Computed values

Within HSE, Mg2HgZnTe2Se2 in Pmm2, no. 25 (remark: doubtful: it includes the strain energy of another functional's geometry) is found to have an enthalpy of mixing ΔH_mix from the Pmm2 end members Mg2HgZnTe4 and Mg2HgZnSe4 of 19.39 meV per atom.